First-principles data

Calculations on Cl-substituted GaN(0001) (1.0 OH replaced per nm², top Ga initially 75% OH-capped and 25% H2O-capped) (lateral cell area of 1.05 nm²) with RPBE//r2SCAN+rVV10 (remark: the polar slab has an unscreened field; the starting surface has a lower form) yield a ΔV_vac relative to the unmodified surface, referenced to the bulk-like potential in the slab interior of 0.12 eV.

Calculations on the reaction [C5H13O2Si]* + Ru(tmm)(CO)3 → [C5H13O2Si]Ru(tmm)(CO)2* + CO (Ru(tmm)(CO)3 = tricarbonyl(trimethylenemethane)ruthenium) at a full inhibitor layer of trimethoxy(propyl)silane (bound by Si(nPr)(OMe)3 + H* → SiC5H13O2* + CH4O; 2.5 per nm²) on a-HfO2 with a surface OH coverage of 6.7 per nm² (10 Pa gas pressure, 1.19 nm² cell) with transition-state theory on rev-vdW-DF2//r2SCAN+rVV10 (remark: not checked against measurements; one patch of a glass that a learned potential made; with estimated vibrations) yield a log10(r_net / s⁻¹) per site at 150 °C, competing reactions neglected of -18.1, a log10(r_net / s⁻¹) per site at 250 °C, competing reactions neglected of -14.7 and a log10(r_net / s⁻¹) per site at 350 °C, competing reactions neglected of -12.4.

Calculations on the GeH(GeH3)2–H + HF reaction in water (Ge–H cleavage, germanium cluster model) (1 further explicit water, etchant at 1 mol/L, direct path with no adduct) with r2SCAN-D4/SMD//B3LYP-D4 (remark: this method missed its lab check; the change with temperature is unreliable; ωB97M-V's barriers for Ge and SiGe are far above those from measured etch rates) yield a base-10 logarithm of the per-bond Eyring rate in s⁻¹ at 80 °C and an etchant concentration of 1 mol L⁻¹ of -11.8.

Calculations on antipolar orthorhombic (Pbca) Hf0.5Zr0.5O2 with Gd on 12.5% of the cation sites and Nb on 12.5% of the cation sites (stress-free, one quasi-random Hf12Zr12Gd4Nb4O64 cell) with DFT (r2SCAN) (remark: not checked against measurements) yield a total energy difference with respect to the polar Pca2_1 polymorph of -6.3 meV per formula unit.

With r2SCAN on r2SCAN+rVV10 geometries, we obtain for intact adsorbed imidazole on α-cristobalite SiO2(101) surface with 4.9 single silanol groups per nm² (adsorbate coverage of 0.61 per nm²) an adsorption-induced vacuum level shift ΔE_vac (relative to the surface without adsorbate) of -0.17 eV.

With DFT-PBEsol, we obtain for a coherent rutile TiO2/HfO2 multilayer with periodic (001) stacking (3 and 1 cation planes in turn, stress-free, space group Imma, the ideal rutile cell's axes a ≤ b, single domain at 0 K and fixed strain) (remark: the same calculation in r2SCAN+rVV10 missed its lab check; undoped rutile TiO2 comes out much too soft) a Tr(ε_static)/3 of 151, a static dielectric constant perpendicular to the layers of 314, a static dielectric constant ε0 in the a direction of 68.9, a static permittivity εb of 68.9 and an εc(0) of 314.

With DFT (r2SCAN), we obtain for the dangling orbital on indium coordinated by two P and one O in the vicinity of the interface that HfO2 forms with the In-terminated (001) surface of InP (0.9 Å into the InP from interface 2, the lower cation-terminated (001) face of InP against HfO2, total charge +1, reaction: In-H + H on an anion → bare In + H2) (remark: one path at one site in one model; the start is hardly a minimum; not checked against measurements) a forward reaction barrier of 0.02 eV and a reaction energy of -0.77 eV.

With r2SCAN+rVV10, we obtain for the reaction Si-C + HCl → Si-Cl + H-C of one molecule with one Si-C bond in OSG network (SiCOH) of composition Si32C16O48H32 whose bridging units are 25% CH2 (one representative site, d(Si–C) = 1.84 Å, attacked Si bound to 3 O + 1 C, leaving C to 2 H + 2 Si, ∠Si–C–X = 105°, 106°, 132°) (remark: not checked against measurements; the glass is a bond-switching model) an energy of the molecular precursor state relative to the gas-phase molecule plus the empty glass of -0.36 eV.

With DFT-PBEsol, we obtain for N substituting for Si in an off-center position in Mo5Si3 (I4/mcm, no. 140) (Si at the 8h position) (remark: not checked against measurements) a relative formation energy of N (most stable site = 0) under extreme Mo-rich conditions, at which a native defect forms at no energy cost of 0.00 eV, a relative formation energy of N (most stable site = 0) under extreme Si-rich conditions, at which a native defect forms at no energy cost of 1.52 eV and a formation energy relative to the most stable N site, at the midpoint of the chemical potential range of 0.59 eV.

With DFT (r2SCAN), we obtain for Be-substituted R3m InGaZnO4 (Zn-site fraction 6.25%, dopant density 7.7×10²⁰ cm⁻³) (Ga/Zn layer-ordered crystal, periodic neutral dopants, pristine r2SCAN cell, no SOC) (remark: not checked against measurements) a conduction band velocity renormalization v/v_undoped at the nominal Fermi level for one electron per dopant (corrected for Brillouin-zone folding) of 0.99, an unfolded conduction band (CB) weight at the Fermi level for an electron density equal to the dopant density of 99 %, a relative Be weight in conduction-band states at the one-electron-per-dopant filling level of 0.2 % and a contribution of the replaced host atom to the conduction band before doping, at the Fermi level for one electron per dopant of 0.5 %.

Calculations on the reaction Ni(EtCp)* → Ni(cyclo[C(CHCH3)CHCHCHCH])* + H* on Ni/Si-terminated NiSi(111) with rev-vdW-DF2 (remark: the barrier may be too low, as DFT didn't follow the whole path) yield a C-H bond length in the transition state (breaking bond) of 1.80 Å, an abs(ν_imag) at the TS, rigid slab of 207 cm-1, a net Bader charge on the adsorbate in the activated complex of -0.65 e and a change in forward activation energy on including zero-point energy of -0.16 eV.

Calculations on antipolar orthorhombic (Pbca) Hf0.5Zr0.5O2 with B on 12.5% of the cation sites and compensating vacancies on 3.12% of the O sites (stress-free, one quasi-random Hf14Zr14B4O62 cell) with r2SCAN+rVV10 yield an average AIM (Bader) charge of B of 2.42 e, an average AIM (Bader) charge of Hf of 2.73 e, an average AIM (Bader) charge of Zr of 2.69 e and an average AIM (Bader) charge of O of -1.38 e.

Calculations on a substitutional chlorine dopant (Cl_C) in diamond (C) (energetically preferred configuration in each charge state) with hybrid DFT (HSE06) (remark: the spin is unsure) yield a change in defect formation energy at -1.5% volumetric strain under hydrostatic deformation, charge state +1, Fermi level at the VBM of 488 meV, a change in defect formation energy at +1.5% volumetric strain under hydrostatic deformation, charge state +1, Fermi level at the VBM of -481 meV, a strain-induced change in formation energy of the defect in charge state +1 with the Fermi level at the valence band maximum, most favourable orientation, (001) biaxial strain of -2% of 1152 meV, a strain-induced change in formation energy of the defect in charge state +1 with the Fermi level at the valence band maximum, most favourable orientation, (001) biaxial strain of +2% of -981 meV, a formation enthalpy change of the defect in charge state +1 with uniaxial loading along [110] to -1% strain, preferred orientation, Fermi energy at the valence-band edge of 226 meV and a formation enthalpy change of the defect in charge state +1 with uniaxial loading along [110] to +1% strain, preferred orientation, Fermi energy at the valence-band edge of -272 meV.

With rev-vdW-DF2, we obtain for the reaction Ru(CO)2* → Ru(CO)* + CO* on Ru(0001) precovered with 11.8 O per nm² (1.02 nm² cell) (remark: this method puts whole depositions too far uphill) a ΔE_rxn (species adsorbed separately) of -0.17 eV.

Calculations on the reaction Co(CH3CH(CH2)CH3)Cl* + H* → CoCl* + CH3CH(CH3)CH3* on Al/Co-terminated CoAl(110) with optB88-vdW//rev-vdW-DF2 (remark: this method puts whole depositions too far uphill; the program warned about an electronic state) yield a ΔE_rxn (species adsorbed separately) of -0.34 eV.

With DFT (r2SCAN), we obtain for an O atom (bonded to 2 In and 2 Zn; 2.55 Å from the defect) at interstitial H (charge -1; as H on metal; nearest metals In at 1.8 Å, Zn at 1.9 Å, In at 2.7 Å, Zn at 2.8 Å and Zn at 3.6 Å) in a-In–Ga–Zn–O with cation ratio In:Ga:Zn = 5:1:3 (remark: not checked against measurements; a learned potential made the glass; usually not the lowest form at this charge; without the cell's charged background, about 0.2 eV higher per unit of positive charge; with the core hole its sign may differ) an initial-state O 1s core-level binding energy shift relative to the O average in the defect-free film of -0.31 eV and an initial-state ΔBE(O 1s) vs. the same atom without the defect of -0.12 eV.